MACE-MPA-0 (machine-learned potential) run on Al₂Sc₆N (space group Fm3̄m, cubic), neutral interstitial H atom, relative to the pure elements, supercell of 36 atoms finished: formation energy = -0.7 eV
PBEsol run on Al₂InBP₄ (space group Pm, monoclinic), neutral missing Al atom (site 1 of 2), relative to the pure elements, supercell of 32 atoms finished: formation energy = 3.1 eV
PBEsol run on Au₇Pt (space group Fm3̄m, cubic), neutral Au on the Pt site, 32-atom supercell, Au-rich conditions finished: formation energy = 0.0 eV
r²SCAN run on CoPtNi3Al5 (space group P4mm), neutral Al vacancy (site 5 of 5), 40-atom cell, from the pure elements finished: formation energy = 2.8 eV
HSE06 run on ZnCu₈La₃ (space group P3m1, trigonal), neutral Zn on the Cu site (next to 6 Cu, 5 La and 1 Zn), relative to the pure elements, supercell of 36 atoms (remark: doubtful: it includes the strain energy of another functional's geometry) finished: formation energy = -0.4 eV
r²SCAN run on cesium hexachlorostannate(IV) (space group P3̄m1, trigonal), neutral missing Cl atom, relative to the pure elements, supercell of 27 atoms finished: formation energy = 2.4 eV
AM05 run on Ti₂WSiC₄ (space group Pm, monoclinic), neutral missing C atom (next to 2 Si and 2 W), relative to the pure elements, supercell of 32 atoms (remark: doubtful: it includes the strain energy of another functional's geometry) finished: formation energy = 1.6 eV
LDA run on Al₂HfSr₃O₉ (space group P3̄m1, trigonal), neutral missing Sr atom (site 2 of 2), relative to the pure elements, supercell of 45 atoms (remark: doubtful: it includes the strain energy of another functional's geometry) finished: formation energy = 9.7 eV
LDA run on Al₇Ag₅ (space group Pm, monoclinic), neutral interstitial C atom, 24-atom supercell, Al-rich conditions (remark: doubtful: it includes the strain energy of another functional's geometry) finished: formation energy = 1.5 eV
r2SCAN+SOC run on Ca3Ir2B (space group C2/c), neutral Ca vacancy (3-fold site), 24-atom cell, from the pure elements (remark: doubtful: it includes the strain energy of another functional's geometry) finished: formation energy = 2.2 eV
HSE06 run on SnGe3Te4 (space group R3m), neutral Te-on-Ge antisite, 32-atom cell, from the pure elements (remark: doubtful: it includes the strain energy of another functional's geometry) finished: formation energy = 1.2 eV
PET-OMat-S (machine-learned potential) run on Ti3NbAl2C2 (space group P3m1), neutral Ti vacancy (site 2 of 3), 32-atom cell, from the pure elements finished: formation energy = 5.1 eV